Mo (space group Im-3m, #229), foreign Mn atom on the (110) crystal face, unreconstructed vicinal (5 4 -1) surface, steps along [1-11], terrace width 11.5 Å, one Mn per 8.1 Å of step length, Mn substituting for a surface-layer Mo atom in the middle of the terrace / r2SCAN+rVV10 on rescaled PBEsol geometries (remark: relaxed with another moment than this method's) / magnetic moment on the Mn atom: 3.6 μB
Ru (space group P63/mmc, #194), Mn substituting for Ru at the (10-11) coherent twin boundary / DFT-r2SCAN / magnetic moment of Mn (on the tighter site in the fault plane): 2.96 μB / μ(Mn) far from the fault: 3.11 μB